Simulation summary

PBEsol ΔSCF on r2SCAN+rVV10 geometries run on α-cristobalite SiO2(101) with 4.9 Q³ silanols/nm², O atom (in a molecule with no bond to the surface; bonded to H and C; donating an H bond to O) of intact adsorbed acetic acid, coverage 0.61 per nm² (remark: not checked against measurements) finished: O 1s core-level shift (CLS) from the O with H and C as bonded neighbors in an isolated AcOH molecule = -0.50 eV
PBEsol ΔSCF on HSE06 geometries run on monoclinic HfO2(001) on amorphous SiO2, O atom (bonded to 2 Hf at 1.93 to 1.96 Å with an angle of 121°; 5.2 Å from the defect's centre; 0.3 Å into the monoclinic HfO2 from the interface) at interstitial H (charge -1; 1.3 Å into the amorphous SiO2 from the interface) in a stack (remark: atoms' shifts narrowly missed their lab check; one small model of the interface) finished: O 1s core-level shift (CLS) referenced to the mean binding energy within the m-HfO2 in the absence of the defect = -0.97 eV, initial-state part of the O 1s XPS chemical shift, measured from the mean line position within the monoclinic HfO2 with the defect absent = -1.07 eV, O 1s ΔBE, final-state part (ref. mean line inside defect-free m-HfO2) = 0.10 eV
PBEsol ΔSCF on r2SCAN geometries run on amorphous ZrO2 sandwiched between TiN(001) electrodes with 5.2 additional O atoms/nm², O atom (bonded to 2 Ti at 1.92 to 2.09 Å and 1 Zr at 2.03 Å; 2.5 Å from the defect's centre; 1.8 Å into the amorphous ZrO2 from the electrode's outer plane) at interstitial O (1.7 Å into the amorphous ZrO2 from the electrode's outer plane) in a stack (remark: atoms' shifts narrowly missed their lab check; one small model of the interface; includes a wider rearrangement of the stack; atoms move off their sites) finished: ΔEB(O 1s) relative to the same atom in the defect-free system = -0.48 eV, initial-state O 1s binding energy shift relative to the same atom in the defect-free structure = -0.30 eV, O 1s chemical shift due to final-state effects, relative to the same atom in the defect-free system = -0.18 eV
LAK ΔSCF on r2SCAN geometries run on low-density amorphous structure of InGaZnO4 at 4.75 grams per cubic centimetre, O atom (neighbours Ga at 1.78 Å (which has 4 O), Ga at 1.79 Å (3 O); 2.83 Å from the defect) at interstitial H (charge -1; as H on metal; nearest metals Ga at 1.6 Å, Ga at 3.3 Å, Zn at 3.5 Å, Zn at 3.5 Å and Ga at 3.6 Å) (remark: not checked against measurements; a learned potential made the glass; usually not the lowest form at this charge; includes a lasting rearrangement of the glass; without the cell's charged background, about 0.2 eV higher per unit of positive charge) finished: ΔEB(O 1s) with respect to the pristine-film O average = -1.22 eV
r2SCAN ΔSCF on r2SCAN+rVV10 geometries run on clean (-111)-oriented monoclinic HfO2 surface, O atom (bonded to Mo) of intact adsorbed MoO2Cl2, coverage 0.76 per nm² (remark: not checked against measurements) finished: O 1s binding energy shift relative to O bonded to Mo in gas-phase MoO2Cl2 = -2.22 eV, initial-state part of BE(O 1s) − BE(1s of Mo-bonded O in MoO2Cl2 gas) = -0.63 eV, O 1s BE shift due to final-state effects, referenced to O bound to Mo in MoO2Cl2 vapor = -1.59 eV
LAK ΔSCF on r2SCAN geometries run on amorphous phase of In-Ga-Zn-O with 1:2:1 cation stoichiometry, O atom (neighbours Ga at 1.84 Å (which has 4 O), Ga at 1.86 Å (4 O), Zn at 1.90 Å (4 O); 2.65 Å from the defect) at an O vacancy holding one H (charge +1; as H on metal; the missing O was bonded to 3 Ga; nearest metals Ga at 1.7 Å, Ga at 2.7 Å, Zn at 3.2 Å, Ga at 3.3 Å and Zn at 3.5 Å) (remark: not checked against measurements; a learned potential made the glass; without the cell's charged background, about 0.2 eV higher per unit of positive charge) finished: ΔEB(O 1s) with respect to the pristine-film O average = 0.54 eV
r2SCAN ΔSCF run on amorphous phase of In-Ga-Zn-O with 5:1:3 cation stoichiometry, O atom (neighbours Zn at 1.98 Å (which has 4 O), In at 2.08 Å (5 O), In at 2.12 Å (5 O)), defect-free, quenched sample 4 (remark: not checked against measurements; a learned potential made the glass) finished: ΔEB(O 1s) with respect to the pristine-film O average = -0.68 eV
r2SCAN ΔSCF on HSE06 geometries run on amorphous HfO2 film on amorphous Al2O3, O atom (bonded to 3 Hf at 2.05 to 2.19 Å; 5.0 Å from the defect's centre; 4.3 Å into the amorphous HfO2 from the interface) at an O vacancy (charge +2; 1.7 Å into the amorphous HfO2 from the interface) in a stack (remark: atoms' shifts narrowly missed their lab check; one small model of the interface; includes a wider rearrangement of the stack) finished: EB − ⟨EB⟩ for O 1s (average taken inside the amorphous HfO2 without the defect) = 0.78 eV
PBEsol ΔSCF on HSE06 geometries run on amorphous Al2O3 film on amorphous SiO2, O atom (bonded to 2 Si at 1.77 to 1.79 Å and 1 Al at 1.91 Å; 4.6 Å from the defect's centre; 0.4 Å into the amorphous Al2O3 from the interface) at an O vacancy (charge +2; 0.6 Å into the amorphous Al2O3 from the interface) in a stack (remark: atoms' shifts narrowly missed their lab check; one small model of the interface) finished: ΔEB(O 1s) relative to the same atom in the defect-free system = 2.90 eV, initial-state O 1s binding energy shift relative to the same atom in the defect-free structure = 3.07 eV, O 1s chemical shift due to final-state effects, relative to the same atom in the defect-free system = -0.17 eV
r2SCAN ΔSCF on HSE06 geometries run on amorphous HfO2 film on amorphous InGaZn4O7, O atom (bonded to 4 Hf at 2.05 to 2.63 Å; 1.7 Å into the amorphous HfO2 from the interface) in a stack (remark: atoms' shifts narrowly missed their lab check; one small model of the interface; includes this model's interface dipole) finished: O 1s chemical shift from the average binding energy in the bulk-like region of the amorphous InGaZn4O7 = -0.14 eV
HSE06 ΔSCF run on SiO2 on Si(001) (model 2), O atom (bonded to 2 Si at 1.61 to 1.62 Å with an angle of 144°; 2.0 Å into the amorphous SiO2 from the interface) in a stack (remark: atoms' shifts narrowly missed their lab check; one small model of the interface) finished: O 1s chemical shift from the average binding energy in the bulk-like region of the amorphous SiO2 = 0.00 eV
LAK ΔSCF on r2SCAN geometries run on amorphous phase of In-Ga-Zn-O with 4:2:3 cation stoichiometry, O atom (neighbours Zn at 2.02 Å (which has 4 O), Zn at 2.04 Å (5 O), In at 2.09 Å (5 O), In at 2.25 Å (6 O); 3.93 Å from the defect) at interstitial H (charge -1; as H on metal; nearest metals In at 1.8 Å, Ga at 2.3 Å, Ga at 2.7 Å, Zn at 2.8 Å and Zn at 3.0 Å) (remark: not checked against measurements; a learned potential made the glass; usually not the lowest form at this charge; without the cell's charged background, about 0.2 eV higher per unit of positive charge) finished: ΔEB(O 1s) with respect to the pristine-film O average = -0.37 eV
HSE06 ΔSCF on r2SCAN geometries run on rutile GeO2 (P4_2/mnm, #136), As on the Ge site (As_Ge), charge -1, atom: O with 2 Ge at 1.84 to 1.85 Å and 1 As at 2.03 Å, 2.0 Å from the defect (remark: such values missed their lab check) finished: O 1s BE shift vs. pristine crystal = -1.19 eV
r2SCAN ΔSCF on r2SCAN+rVV10 geometries run on uncovered (110) face of molybdenum, O atom (in OH; bonded to H, and to 3 Mo of the surface; one of 2 alike) of reacted H2O2 (split into 2 × OH (on Mo)), coverage 0.89 per nm² (remark: not checked against measurements; other products may be lower) finished: O 1s BE shift from O bonded to H and O in H2O2 vapor, with the adsorbate-free surface's WF added = -3.86 eV, initial-state part of the O 1s shift (relative to O bonded to H and O in gaseous H2O2, after adding the adsorbate-free surface's work function) = 0.47 eV, final-state (screening) part of the O 1s shift (relative to O bonded to H and O in gaseous H2O2, after adding the adsorbate-free surface's work function) = -4.33 eV
r2SCAN ΔSCF run on amorphous phase of In-Ga-Zn-O with 3:1:2 cation stoichiometry, O atom (neighbours Ga at 1.84 Å (which has 5 O), In at 2.07 Å (4 O), In at 2.15 Å (6 O); 3.86 Å from the defect) at interstitial H (charge -1; as H on metal; nearest metals Zn at 1.7 Å, In at 1.9 Å, In at 2.8 Å, Zn at 3.0 Å and Zn at 3.2 Å) (remark: not checked against measurements; a learned potential made the glass; usually not the lowest form at this charge; includes a lasting rearrangement of the glass; without the cell's charged background, about 0.2 eV higher per unit of positive charge) finished: ΔEB(O 1s) with respect to the pristine-film O average = -0.03 eV
r2SCAN ΔSCF run on α-Al2O3, O–Ge complex (O_i–Ge_Al), charge -3, atom: O with 4 Al at 1.88 to 1.92 Å and 4 O at 2.12 to 2.44 Å, part of the defect (remark: such values missed their lab check) finished: O 1s BE shift vs. pristine crystal = -2.50 eV, initial-state term of ΔEB(O 1s) (defective minus perfect crystal) = -2.45 eV, core-hole screening component of the oxygen 1s XPS chemical shift vs. the defect-free crystal = -0.05 eV
HSE06 ΔSCF on r2SCAN geometries run on amorphous indium-gallium oxide (1:1 In:Ga), O atom (of a hydroxyl; neighbours In at 2.26 Å (which has 6 O), In at 2.28 Å (5 O), In at 2.33 Å (6 O); H at 0.980 Å; 0.98 Å from the defect) at interstitial H (charge +1; as a hydroxyl; nearest metals In at 2.7 Å, In at 2.7 Å, Ga at 2.8 Å, In at 2.8 Å and In at 2.9 Å) (remark: a learned potential made the glass; includes a lasting rearrangement of the glass; without the cell's charged background, about 0.2 eV higher per unit of positive charge) finished: ΔEB(O 1s) with respect to the pristine-film O average = 1.39 eV
HSE06 ΔSCF on r2SCAN+rVV10 geometries run on bare Si(100), with buckled dimers (p(2×2)), O atom (bonded to S, and to Si of the surface) of intact adsorbed SOCl2, coverage 0.85 per nm² (remark: not checked against measurements; at best metastable, as a reacted form is lower; a bond of the surface opens; less sure, as electrons probably drifted into a level that the hole pulls down) finished: O 1s binding energy shift relative to O bonded to S in gas-phase SOCl2 = -1.80 eV
r2SCAN ΔSCF run on amorphous In-Ga-Zn oxide (In:Ga:Zn = 2:1:3), O atom (neighbours Ga at 1.86 Å (which has 4 O), Ga at 1.96 Å (5 O), In at 2.24 Å (6 O), Ga at 2.33 Å (5 O)), defect-free, quenched sample 1 (remark: not checked against measurements; a learned potential made the glass) finished: ΔEB(O 1s) with respect to the pristine-film O average = 0.46 eV
PBEsol ΔSCF on HSE06 geometries run on amorphous HfO2 film on amorphous InGa3Zn2O8, O atom (bonded to 1 H at 0.97 Å, 1 Ga at 1.84 Å and 1 In at 2.19 Å; bonded to the added H; 2.3 Å into the amorphous InGa3Zn2O8 from the interface) at C on O's site with added H (charge +4; spin moment 1 μB; 1.0 Å into the amorphous InGa3Zn2O8 from the interface) in a stack (remark: atoms' shifts narrowly missed their lab check; one small model of the interface; the mean of any spin-split line; includes a wider rearrangement of the stack; atoms move off their sites; a lower structure may be missing) finished: ΔEB(O 1s) relative to the same atom in the defect-free system = 2.06 eV
LAK ΔSCF on r2SCAN geometries run on amorphous gallium-zinc oxide (1:1 Ga:Zn), O atom (of a hydroxyl; neighbours Ga at 1.85 Å (which has 4 O), Ga at 1.88 Å (4 O); H at 1.028 Å; 1.03 Å from the defect) at interstitial H (charge +1; as a hydroxyl; nearest metals Ga at 2.4 Å, Ga at 2.5 Å, Ga at 2.5 Å, Zn at 2.6 Å and Zn at 2.7 Å) (remark: a learned potential made the glass; without the cell's charged background, about 0.2 eV higher per unit of positive charge) finished: ΔEB(O 1s) with respect to the pristine-film O average = 2.11 eV
PBEsol ΔSCF on r2SCAN+rVV10 geometries run on hydroxylated monoclinic ZrO2(-111), with 4.5 bridging OH per nm², O atom (in CH3O3S; bonded to S, and to Zr of the surface; one of 3 alike) of the adsorbed product of the step OH* + MeSO3H → O3SMe* + H2O, coverage 0.75 per nm² (remark: not checked against measurements; the product may have lower forms) finished: O 1s XPS chemical shift from O bound to S in gas-phase methanesulfonic acid (MSA) = -1.34 eV
RPBE ΔSCF on r2SCAN+rVV10 geometries run on uncovered (0001) face of ruthenium, O atom (bonded to Ru, and to 3 Ru of the surface) of intact adsorbed RuO4, coverage 0.99 per nm² (remark: not checked against measurements; partly dissociated, with a bond stretched by over 18%; at best metastable, as a reacted form is lower) finished: O 1s XPS chemical shift referenced to O bonded to Ru in the free RuO4 molecule after addition of the adsorbate-free surface's work function = -3.79 eV
HSE06 ΔSCF on r2SCAN geometries run on amorphous In2O3 (a-In2O3), O atom (neighbours In at 2.10 Å (which has 5 O), In at 2.11 Å (6 O), In at 2.13 Å (5 O); 2.68 Å from the defect) at interstitial H (charge -1; as H on metal; nearest metals In at 1.8 Å, In at 2.0 Å, In at 2.5 Å, In at 3.3 Å and In at 3.7 Å) (remark: not checked against measurements; a learned potential made the glass; usually not the lowest form at this charge; without the cell's charged background, about 0.2 eV higher per unit of positive charge) finished: ΔEB(O 1s) with respect to the pristine-film O average = -0.54 eV
r2SCAN ΔSCF run on β-Ga2O3 (C2/m, #12), N–N complex (N_O–N_O), charge 0, on the O site with 3 Ga at 1.84 to 1.94 Å, atom: O with 4 Ga at 1.87 to 2.10 Å, 2.7 Å from the defect (remark: such values missed their lab check) finished: O 1s binding energy shift with respect to the corresponding site in the pristine bulk = -0.16 eV, ΔEB(O 1s) relative to the perfect-crystal O site average = -0.05 eV, initial-state term of ΔEB(O 1s) (defective minus perfect crystal, same site) = -0.20 eV, final-state term of the O 1s CLS (referenced to the equivalent site in the defect-free bulk) = 0.04 eV
HSE06 ΔSCF on r2SCAN+rVV10 geometries run on (0001)-oriented wurtzite-phase ZnO, surface-hydroxylated to 5.6 bridging OH groups/nm², O atom (in C2H5O3Zn; bonded to C and O) of the adsorbed product of the step O-ZnEt* + O3 → O-Zn(OOOEt)* (earlier: ZnEt2 binds at O-H and loses Et as C2H6), coverage 0.92 per nm² (remark: not checked against measurements; the slab has an unscreened polarization field; the product may have lower forms; less sure, as electrons probably drifted into a level that the hole pulls down) finished: O 1s binding energy shift relative to O bonded to O in gas-phase O3 = -5.23 eV
HSE06 ΔSCF on r2SCAN geometries run on wurtzite AlN, O–C complex (O_N–C_N), charge 0, atom: O with 4 Al at 1.93 to 2.03 Å, part of the defect (remark: such values missed their lab check) finished: O 1s BE shift referenced to the oxygen-on-nitrogen defect with charge +1 = -0.66 eV
r2SCAN ΔSCF run on TiN(001)/m-HfO2(010)/TiN(001) stack with 7.5 extra O atoms per nm², O atom (bonded to 1 Si at 1.73 Å and 3 Hf at 2.26 to 2.27 Å; bonded to the added Si; 4.4 Å into the monoclinic HfO2(010) from the electrode's outer plane) at Si on Hf's site (3.4 Å into the monoclinic HfO2(010) from the electrode's outer plane) in a stack (remark: atoms' shifts narrowly missed their lab check; one small model of the interface; the shift's zero is unsure by a few tenths of an eV) finished: O 1s XPS chemical shift relative to the average binding energy 3–5.5 Å from the metal electrode in defect-free monoclinic HfO2(010) = 1.10 eV
r2SCAN ΔSCF on r2SCAN+rVV10 geometries run on clean RuAl(110), O atom (bonded to C and Si) of intact adsorbed Si(OEt)4, coverage 1.00 per nm² (remark: not checked against measurements; at best metastable, as a reacted form is lower) finished: core-level O 1s binding-energy shift (relative to O bonded to C and Si in gaseous Si(OEt)4, after adding the adsorbate-free surface's work function) = -1.05 eV, initial-state part of the O 1s shift (relative to O bonded to C and Si in gaseous Si(OEt)4, after adding the adsorbate-free surface's work function) = 0.90 eV, final-state (screening) part of the O 1s shift (relative to O bonded to C and Si in gaseous Si(OEt)4, after adding the adsorbate-free surface's work function) = -1.95 eV
HSE06 ΔSCF on r2SCAN geometries run on 4H-SiC, O–O complex (O_C–O_C), 4H polytype, charge 0, on the C site with 4 Si at 1.88 to 1.90 Å, atom: O with 2 Si at 1.67 to 1.72 Å, part of the defect (remark: such values missed their lab check) finished: O 1s BE shift referenced to the oxygen-on-carbon defect with charge +2 = -3.03 eV
HSE06 ΔSCF on r2SCAN geometries run on HfZrO4 (Pc), Sb on Hf's site, polar orthorhombic phase, Hf and Zr in alternate (001) planes, charge -1, atom: O with 2 Zr at 2.09 to 2.20 Å, 1 Hf at 2.10 Å and 1 Sb at 2.56 Å, 2.6 Å from the defect (remark: such values missed their lab check) finished: O 1s binding energy shift with respect to the corresponding site in the pristine bulk = -0.80 eV, ΔEB(O 1s) relative to the perfect-crystal O site average = -0.56 eV
PBEsol ΔSCF on HSE06 geometries run on SiO2 on the polar faces of GaN, O atom (bonded to 1 H at 1.03 Å, 1 Si at 1.65 Å and 1 Ga at 1.94 Å; bonded to the added H; 1.8 Å into the amorphous SiO2 from the interface at the N face (000-1) of GaN) at interstitial H (charge +1; 2.4 Å into the amorphous SiO2 from the interface at the N face (000-1) of GaN) in a stack (remark: atoms' shifts narrowly missed their lab check; one small model of the interface) finished: EB − ⟨EB⟩ for O 1s (average taken inside the amorphous SiO2 without the defect) = 1.60 eV, initial-state (IS) core-level shift ΔEIS of O 1s, with the mean binding energy inside the defect-free amorphous SiO2 taken as zero = 2.13 eV, ΔBE(O 1s), final-state component, w.r.t. avg. BE inside defect-free a-SiO2 = -0.53 eV